crystal, symmetry, method, result
PtSe2Cl6, P-1, rVV10, Hill-averaged shear modulus GH 7.09 GPa; modulus of elasticity (Hill average) 18.52 GPa; Poisson's ratio (Voigt–Reuss–Hill average) 0.305
Hf3Ag, P4/mmm, PET-OMat-S (machine-learned potential), Hill-averaged shear modulus GH 49.09 GPa; modulus of elasticity (Hill average) 128.1 GPa; single-crystal elastic constant C11 180.7 GPa; single-crystal elastic constant C12 56.61 GPa; single-crystal elastic constant C13 93.81 GPa; single-crystal elastic constant C33 137.3 GPa
Ba3CdO4, Cmmm, MACE-MPA-0 (machine-learned potential), Hill-averaged shear modulus GH 25.89 GPa; modulus of elasticity (Hill average) 65.83 GPa; Poisson's ratio (Voigt–Reuss–Hill average) 0.271; aggregate compressional wave velocity VP 3.695 km/s; transverse sound velocity vt of the polycrystalline aggregate 2.070 km/s; Debye characteristic temperature from elastic data 251.8 K
Hf2SnSSe5, Cm, vdW-DF2, Hill-averaged shear modulus GH 12.68 GPa; modulus of elasticity (Hill average) 32.54 GPa; Poisson's ratio (Voigt–Reuss–Hill average) 0.283
TiW2NbC4, Pmm2, MACE-MPA-0 (machine-learned potential), Hill-averaged shear modulus GH 158.3 GPa; modulus of elasticity (Hill average) 411.2 GPa; Poisson's ratio (Voigt–Reuss–Hill average) 0.299; aggregate compressional wave velocity VP 7.097 km/s; transverse sound velocity vt of the polycrystalline aggregate 3.802 km/s; Debye characteristic temperature from elastic data 576.4 K
CaZn3O4, Pm-3m, rigid-ion Morse (force field), Hill-averaged shear modulus GH 89.80 GPa; modulus of elasticity (Hill average) 224.7 GPa; highest Gamma-point phonon wavenumber of the calculated cell 791.1 cm^-1; Poisson's ratio (Voigt–Reuss–Hill average) 0.251; aggregate compressional wave velocity VP 6.782 km/s; transverse sound velocity vt of the polycrystalline aggregate 3.911 km/s
AgZnVS2O2, C2, PET-OMAD-S (machine-learned potential), Hill-averaged shear modulus GH 12.04 GPa; modulus of elasticity (Hill average) 31.79 GPa; highest Gamma-point phonon wavenumber of the calculated cell 805.7 cm^-1; enthalpy of mixing ΔH_mix from the I-4 end members AgZnVO4 and AgZnVS4 -14.30 meV per atom; Poisson's ratio (Voigt–Reuss–Hill average) 0.320; aggregate compressional wave velocity VP 3.313 km/s
TaTi2Mo5, I4/mmm, PET-OMat-S (machine-learned potential), Hill-averaged shear modulus GH 35.89 GPa; modulus of elasticity (Hill average) 101.6 GPa; single-crystal elastic constant C11 291.8 GPa; single-crystal elastic constant C12 153.0 GPa; single-crystal elastic constant C13 154.2 GPa; single-crystal elastic constant C33 298.8 GPa